With HSE06@PBE, we obtain for the HgYCsSe3(110) surface [Cmcm, No. 63] (4.1 Å thick film) a theoretical smallest direct gap of 2.931 eV. In the lab, bulk HgYCsSe3 (orthorhombic, Cmcm) shows a band gap of 2.54 eV (single crystal, (001) face, measured on (001) crystal face). Calculations on the (010) surface of HfZrO4 (HZO) [Pc, No. 7] (5.0 Å thick film) with DFT (PBEsol) yield an ionization potential of 7.24 eV. With r2SCAN+SOC, we obtain for the (100) surface of LaAgAl3 [I4mm] (8.7 Å film) a density of states within about 0.2 eV of the Fermi level of 0.562 states/eV per atom. With DFT-LDA, we obtain for P on the Si site (site 4 of 9) in GeSi9 [R3m, No. 160] (1-in-36 replacement) (remark: doubtful: it includes the strain energy of another functional's geometry) a substitution energy of 0.12 eV. With DFT (PBEsol), we obtain for the trirutile lithium hexafluorotitanate(001) surface (17.8 Å thick film) an electron affinity of 3.62 eV. Calculations on the MoW(001) surface [Imma, No. 74] (17.8 Å thick film) with DFT (r2SCAN) yield a theoretical band gap of 0.00 eV. With DFT (r2SCAN), we obtain for the HgCd2SSe2(100) surface [Imm2, No. 44] (6.4 Å thick film) an ionization potential of 5.76 eV. Calculations on a neutral vacant Ti site (next to 6 Te) in Ti3Se4Te2 [P-3m1, No. 164] (relative to the pure elements, supercell of 36 atoms) with PBE+D3(BJ) (remark: doubtful) yield a formation energy of 3.45 eV. Calculations on WN (tungsten mononitride) [P63mc, No. 186] with PET-OMat-S (machine-learned potential) yield a formation energy of -0.18 eV per atom. As measured, WN (phase not stated) has a formation enthalpy of -24 kJ/mol, or -0.124 eV/atom. Calculations on the (010) surface of PdAuSn8 [C222] (5.9 Å film) with DFT (PBEsol) (remark: doubtful: it includes the strain energy of another functional's geometry) yield a surface energy of 0.33 J/m². Calculations on the (10-10) surface of ZrReSi [P-62m] (6.0 Å film) with DFT (r2SCAN) yield a theoretical band gap of 0.00 eV. With WC, we obtain for Li3Cd3Ag6Sn4 [Cm] (remark: doubtful: it includes the strain energy of another functional's geometry) an energy of mixing from Li3Ag3Sn2 and Cd3Ag3Sn2 in the Pmm2 structure of -31.10 meV/atom. With DFT (PBEsol), we obtain for NbTiCN [R3m, No. 160] a density of states within about 0.2 eV of the Fermi level of 0.334 states/eV per atom and a mean Fermi velocity of 6.523 10⁵ m/s. Calculations on Ti2EuSrO6 [Fm-3m, No. 225] with DFT (PBEsol) yield a formation energy of -3.29 eV per atom. Calculations on ZnSiO3 (zinc metasilicate) [C2/m, No. 12] with DFT-LDA (remark: doubtful: it includes the strain energy of another functional's geometry) yield a formation energy of -2.58 eV per atom. Measurements on ZnSiO3 (phase not stated) find a formation enthalpy of -1260 kJ/mol (298 K). With DFT (PBE), we obtain for MoW2Si6 [Immm, No. 71] a volume of 13.6 Å³ per atom.